Within AM05, tetragonal Sc$_{5}$OsPd$_{4}$ (space group P4/mmm) is found to have a DOS within ~0.2 eV of E$_{F}$ of 0.525 states/eV per atom.
Within DFT-PBEsol, Pd6Se (space group R-3m) (-1% uniaxial strain along [1-100]) (remark: doubtful: the average over energy may be far from the value at the Fermi level itself, and can even change the other way) is found to have a DOS within ~0.2 eV of E$_{F}$ of 0.791 states/eV per atom.